Calculated properties

| Compound | Space group | System | Method | Remark | Result | lab value |
|---|---|---|---|---|---|---|
| Hf2ZrS6 | - | P-on-S substitution (next to 3 Hf) in a sheet, 1 in every 18 substituted | LDA | doubtful: it includes the strain energy of another functional's geometry | substitution energy E_sub 2.96 eV | - |
| NbGe2 | I4/mmm | (001) face, 17.0 Å thin film | PBE | - | density of states within about 0.2 eV of the Fermi energy 0.320 states/eV per atom | - |
| W2MoS3Se3 | Cm | - | LDA | doubtful: it includes the strain energy of another functional's geometry | formation energy from the elements -0.84 eV/atom | - |
| TaTiGeSi3 | C2 | - | PBE | - | lattice parameter along the a axis 4.866 Å; unit-cell parameter b 8.424 Å; c lattice constant 4.989 Å; ρ_calc 7.179 g/cc; nearest-neighbor distance averaged over all atoms 2.574 Å; average distance between Ti and its 10 nearest neighbours 2.727 Å | - |
| ordered Ge0.5Si2.5N4 | Pm | neutral N vacancy (site 1 of 8), 28-atom cell, chemical potentials of the pure elements | PBEsol | doubtful: it includes the strain energy of another functional's geometry | defect formation enthalpy ΔH_f 5.55 eV | - |
| Li3Al2 | R-3m | Fe-on-Al substitution, +1% biaxial strain in the (0001) plane (cubic {111}), 1 in 14 substituted | r2SCAN+rVV10 | doubtful: it includes the strain energy of another functional's geometry | substitution energy E_sub 1.57 eV | - |
| SrPtIn2 | Cmcm | (001) face, 7.9 Å thin film | PBEsol | - | surface energy per unit area 1.02 J m⁻² | - |
| AlBN2 | P3m1 | (11-20) surface, 7.2 Å film | PBE0@PBE | - | VBM depth below vacuum 6.20 eV | - |
| CaCuO2 | P4/mmm | neutral Ca vacancy, calculated in a cell of 32 atoms | AM05 | - | density of states within about 0.4 eV of the Fermi energy 0.393 states/eV per atom | - |
| NaCl-type LiH | - | - | r2SCAN | doubtful | lattice parameter along the a axis 3.988 Å; nearest-neighbor distance averaged over all atoms 1.994 Å; shortest interatomic contact 1.994 Å | a = 4.085 Å (rock salt, X-ray diffraction) |
| ScZnInO4 | R3m | Ga-on-Zn substitution, 1 in every 4 substituted | PET-OMat-S+D3(BJ) (machine-learned potential) | - | substitution energy E_sub -0.33 eV | - |
| ordered Ga0.2Al0.8As0.6Sb0.4 | Cm | neutral As-on-Al antisite (next to 2 As and 2 Sb), calculated in a cell of 30 atoms | PBEsol | - | calculated maximum gap around the Fermi energy 0.422 eV; calculated energy gap between occupied and unoccupied states 0.422 eV | - |
| Ga2SbBi | R3m | (11-20) surface, 4.5 Å film | PBE | - | VBM depth below vacuum 4.59 eV | - |
| ordered Zr0.5Ti0.5O2 | Pmn21 | (100) face, 5.9 Å thin film | PBE | - | electron affinity (EA) 3.50 eV | - |
| Cs2GeI6 | Fm-3m | (111) face, 6.5 Å thin film | MACE-MPA-0+D3(BJ) (machine-learned potential) | - | surface energy per unit area 0.15 J m⁻² | - |
| HfSeTe | P-6m2 | W-on-Hf substitution (next to 6 Se), 1 in every 8 substituted | LDA | - | density of states within about 0.4 eV of the Fermi energy 0.598 states/eV per atom | - |